r2SCAN meta-GGA predicts that KNaAg4S3 (space group Cm) has an energy of mixing ΔE_mix (reference states: K2Ag4S3 and Na2Ag4S3, both in space group C2/m) of 10.50 meV atom⁻¹.